DFT results

Formula & System & Theory & Remark & Result \\
\hline
amorphous InGaZnO4 of low density (4.75 g/cm³) & O atom (bonded to 2 Ga and 1 Zn; 3.04 Å from the defect) at an O vacancy (charge 0; the missing O was bonded to 1 In, 1 Ga and 1 Zn; nearest metals Ga at 1.5 Å, In at 1.9 Å, Zn at 2.2 Å, Ga at 3.3 Å and Ga at 3.4 Å) & r²SCAN & such values missed their lab check; a learned potential made the glass & ¹⁷O quadrupole coupling constant (C_Q) 5.44 MHz; asymmetry parameter η of the electric field gradient tensor 0.77 \\
methylated amorphous SiO₂ as a model for SiOCH, with 2.8 Si–CH₃ nm⁻² and 1.4 OH nm⁻² & reaction OH* + PhSH → SPh* + H2O (PhSH = benzenethiol), surface cell area 1.45 nm², p = 10 Pa & transition-state theory on r²SCAN+rVV10 & not checked against measurements; one patch of a glass that a learned potential made; the slab may have a lower form & Arrhenius activation energy for product desorption into the gas phase at 250 °C 0.25 eV; log10(ν_des / s⁻¹) of the gaseous product at 250 °C 14.4; base-10 logarithm of the product desorption rate constant in s⁻¹ at 250 °C 12.0 \\